Simulation summary

* cadmium arsenate (space group P-1): r2SCAN E_form -1.42 eV/atom [measured: Cd3(AsO4)2 (phase not stated): formation enthalpy -1934.3 kJ/mol (298.15 K)]
* rubidium beryllium phosphate (space group F-43m): r2SCAN E_form -2.66 eV/atom
* InOBr (space group Pmmn): rev-vdW-DF2 E_form -1.31 eV/atom
* ordered Hf0.5Ti0.5IrSn (space group P-6): r2SCAN E_form -0.69 eV/atom
* Lu2ZrS4 (space group P2/m): r2SCAN E_form -2.10 eV/atom
* Cs2ReCl4F2 (space group C2/m): r2SCAN+rVV10 E_form -2.05 eV/atom
* lutetium tantalate (space group I41/a): HSE06+D3 E_form -3.37 eV/atom
* Rb4Fe10O17 (space group P1): r2SCAN E_form -1.70 eV/atom
* TaFe3 (space group Fm-3m): r2SCAN E_form -0.01 eV/atom
* MnBe4Zn (space group F-43m): PBE E_form -0.04 eV/atom
* Li2HfI6 (space group R-3): r2SCAN+rVV10 E_form -1.17 eV/atom
* Ca3SiH2 (space group Cmcm): r2SCAN E_form -0.58 eV/atom
* bismuth metasilicate (space group C2/m): r2SCAN E_form -1.94 eV/atom
* NaNbN2 (space group R-3m): r2SCAN+rVV10 E_form -1.03 eV/atom
* BaPbSi2O6 (space group Cmcm): r2SCAN E_form -2.82 eV/atom
* BaSiH3 (space group C2/m): HSE06 E_form -0.33 eV/atom
* Rb3FeO4 (space group I-42m): r2SCAN+U E_form -1.42 eV/atom
* CaMgN2 (space group P63/mmc): HSE06 E_form -0.44 eV/atom
* vanadium(III) fluoride (space group Pnma): r2SCAN+U+rVV10 E_form -3.19 eV/atom [measured: VF3 (R-3c): formation enthalpy -1297 kJ/mol (298.15 K)]
* TlCrO2 (space group R-3m): r2SCAN E_form -1.66 eV/atom
* K2LiScF6 (space group Fm-3m): PBE E_form -3.34 eV/atom
* XeO2F2 (space group Fmm2): r2SCAN+D4 E_form 0.11 eV/atom
* YZnGe (space group P63/mmc): r2SCAN E_form -0.78 eV/atom
* ordered Rb0.5K0.5MoF3 (space group I4/mmm): r2SCAN+U E_form -2.45 eV/atom